Calculations on Co2Cr2VTa3 [I4mm] with RPA@PBEsol (remark: doubtful: it includes the strain energy of another functional's geometry) yield a mixing energy relative to Ta2CrCo and V2CrCo in the P4/mmm structure of 3.624 meV per atom.